Simulation summary

DFT (PBEsol) run on Hf2Ti3CN4 [R3m], neutral N-on-C antisite, 40-atom cell finished: average outward displacement of the defect's nearest neighbors = 0.008 Å, largest host-atom relaxation distance = 0.020 Å
DFT (PBE) run on ZnMgO2 [R-3m], neutral Mg vacancy, 28-atom cell finished: average outward displacement of the defect's nearest neighbors = 0.188 Å, largest host-atom relaxation distance = 0.192 Å